First-principles data

formula & space group & theory & mean separation ⟨d⟩ between rubidium and its 8 closest neighbors [Å] \\
\hline
ordered Cs$_{0.5}$Rb$_{0.5}$SrCl$_3$ & Cmmm, no. 65 & HSE06 & 3.704 \\